a-In-Mg-O (In:Mg = 5:1) containing an H_i defect, 145-atom model no. 5, EF = E_CBM, chemical potential from ½H₂ by HSE06 (remark: a learned potential made the glass; not checked against measurements) → formation energy at the most stable site (charge +1) -1.45 eV, formation energy at the most stable site (charge -1, counting only the hydride at -1) 1.09 eV, formation energy at the most stable site (charge -1, as a hydroxyl beside two trapped electrons) 0.65 eV
a-In-W-O (In:W = 5:1) containing an H_i defect, 165-atom model no. 1, EF = E_CBM, chemical potential from ½H₂ by HSE06 (relaxed in HSE06) (remark: a learned potential made the glass; not checked against measurements; includes a lasting rearrangement of the glass) → formation energy at the most stable site (charge -1, as a hydroxyl beside two trapped electrons) -0.64 eV
a-In-Ge-O (In:Ge = 5:1) containing an H_i defect, averaged over samples, EF at the CBM, relative to ½H₂ by HSE06 (relaxed in HSE06) (remark: a learned potential made the glass; not checked against measurements) → formation energy at the most stable site (charge +1) -1.38 eV, formation energy at the most stable site (charge -1, counting only the hydride at -1) 1.00 eV
interstitial H in amorphous In-Si-Zn oxide (In:Si:Zn = 3:1:2), mean over samples, Fermi level at the conduction band minimum, against ½H2 by DD-PBE0 (remark: a learned potential made the glass; not checked against measurements) → formation energy at the most stable site (charge +1) -0.58 eV, formation energy at the most stable site (charge -1, counting only the hydride at -1) 0.02 eV
interstitial H in amorphous In2O3 (in cells of 150 atoms), 150-atom model no. 1, EF = E_CBM, chemical potential from ½H₂ by DD-PBE0 (remark: a learned potential made the glass; not checked against measurements; includes a lasting rearrangement of the glass) → formation energy at the most stable site (charge -1, as a hydroxyl beside two trapped electrons) -0.20 eV